Simulation summary

Yb2Ti2O7 (ytterbium dititanate) (Fd-3m, no. 227); BLYP; G_iso 89.0 GPa; polycrystalline elastic modulus E 226 GPa; isotropic Poisson ratio ν 0.271; C11 299 GPa; C12 96.8 GPa; C13 96.8 GPa
scheelite-type lead tungsten oxide (I4_1/a, no. 88); DFT-HSE06; G_iso 24.7 GPa; polycrystalline elastic modulus E 66.3 GPa; isotropic Poisson ratio ν 0.342; C11 107 GPa; C12 63.8 GPa; C13 50.4 GPa